HISS predicts that Sn substituting for In, with H added, near the a-HfO<sub>2</sub>/a-In<sub>2</sub>O<sub>3</sub> interface (a-In<sub>2</sub>O<sub>3</sub> side of interface 1, d = 0.3 Å) (remark: one site in one model; shallow levels aren't counted; its depth differs with its charge) has a charge state stable throughout the band gap of amorphous In<sub>2</sub>O<sub>3</sub> of 2 e.